Computed values

[HSE06 on r2SCAN geometries] MgZnO2 (Pmc21) with Sb on 6.25% of the Mg sites (1.3×10²¹ cm⁻³), ordered alloy, periodic array of neutral dopants, at the undoped r2SCAN lattice, site symmetry m, no spin-orbit coupling (remark: not checked against measurements; another form is close in energy, and other methods may prefer it): shift of the conduction band edge on doping (aligned at the host's cores) = 0.160 eV, spectral weight kept by the conduction band edge = 82 %, share of the conduction band edge on Sb = 8.8 %
[DFT (r2SCAN)] an extra Rh atom in amorphous MgAl2O4, charge +3, Fermi level at mid-gap, mean over cells' lowest sites (remark: not checked against measurements; a learned potential made the glass): solution energy (against bulk Rh) = 5.06 eV, solution energy (against a free Rh atom) = -0.34 eV